With r²SCAN, we obtain for LiAm$_{2}$O$_{3}$ [Immm] a magnetic moment per atom of 2.2 μB per atom.
Calculations on LiMn6P4 [P-6m2] with r²SCAN yield a distance between the nearest manganese and phosphorus atoms of 2.28 angstrom and a distance between the nearest lithium and phosphorus atoms of 2.70 angstrom.